Simulation summary

Crystal	Symmetry	System	Functional	Remark	Top optical phonon [cm⁻¹]
TiSnGe2Te2	P4mm	+1.2% uniaxial strain along [001]	LDA	without LO-TO splitting	213
ZnPd3	Pm-3m	+1.5% biaxial strain in the (001) plane	PET-OMAD-S (machine-learned potential)	without LO-TO splitting	229
NbZr5N6	P-6m2	-	PBEsol	without LO-TO splitting	652
Ga2AlK3O6	C2/m	-	MACE-MPA-0 (machine-learned potential)	without LO-TO splitting	546
AlCu4Ti	Cmmm	-	PBEsol	without LO-TO splitting	315
NiCu2	I4/mmm	-1.6% uniaxial strain along [110]	optPBE-vdW	without LO-TO splitting	238
LiAsN2	I-42d	-	r²SCAN	without LO-TO splitting	850
Rh4Pt3Ir	R-3m	-	PBEsol	without LO-TO splitting	237
HfNiSi4	R-3m	-	PET-OMat-S (machine-learned potential)	without LO-TO splitting	393
MoSi2-type PdTi2	I4/mmm	-	EAM (force field)	without LO-TO splitting	252
Hf2TiC3	I4/mmm	-	r²SCAN	without LO-TO splitting	712
YOF	F-43m	on the lattice of LaOF	PBEsol	without LO-TO splitting	314